According to r²SCAN, Hf<sub>4</sub>Ti<sub>8</sub>BiSb<sub>3</sub> (Cm) has an average nearest-neighbor distance around Sb (CN = 9) of 2.906 angstrom and an average nearest-neighbor distance around Bi (CN = 9) of 2.934 angstrom.